Simulation summary

r2SCAN+U+rVV10 gives Pb2MnSnCl8 (P2/m) a nearest neighbours (Mn–Cl) of 2.55 Å, a nearest neighbours (Sn–Cl) of 2.80 Å and a nearest neighbours (Pb–Cl) of 2.86 Å.
r²SCAN gives LaAgSn (No. 186) a wavelength (dip in reflectance) of 520 nm and a reflectance (dip in reflectance) of 49 %.